{"compound": "beta-silicon nitride", "space_group": "P6_3/m, No. 176", "system": "pair made of a Ti-on-Si substitution and a N vacancy, charge -3, spin 1, on the N site with 3 Si at a mean 1.74 Å, about Cs symmetry, nucleus: Si with 4 N at 1.67 to 1.74 Å, 4.96 Å from the atom with the most spin, mean of 2 alike", "method": "HSE06", "remark": "the ground state is unsure", "net spin on the atom (in its Voronoi cell) [electrons]": 0.005, "net s spin on the atom (in its PAW sphere) [electrons]": 0.002, "net p spin on the atom (in its PAW sphere) [electrons]": 0.002}